First-principles data

compound & case & functional & remark & Zn 2p binding energy relative to the average for zinc in the defect-free film [eV] \\
\hline
InGaZnO₄ with an amorphous structure & Zn atom (neighbours O at 1.88, 1.91, 1.98 and 2.06 Å; nearest metal In at 2.92 Å; 2.21 Å from the defect) at interstitial H (charge +1; as a hydroxyl; nearest metals Zn at 2.2 Å, In at 2.5 Å, In at 2.6 Å, Ga at 2.6 Å and In at 2.7 Å) & HSE06 ΔSCF on r2SCAN geometries & not checked against measurements; a learned potential made the glass; without the cell's charged background, about 0.2 eV higher per unit of positive charge & 0.52 \\